At the r²SCAN ΔSCF level, an In atom (neighbours O at 2.10, 2.11, 2.18, 2.20 and 2.20 Å; nearest metal Zn at 3.28 Å) in amorphous InGaZnO$_4$ (a-InGaZnO$_4$) (undefected host, quenched structure no. 1) (remark: not checked against measurements; a learned potential made the glass) shows a core-electron binding energy shift ΔCEBE of In 3d from the In mean in the defect-free film of 0.51 eV.